| compound | symmetry | system | theory | surface energy [J/m2] |
|---|---|---|---|---|
| VW2GeSi5 | Fmm2 | (100) surface, 6.8 Å film | MACE-MPA-0 (machine-learned potential) | 1.76 |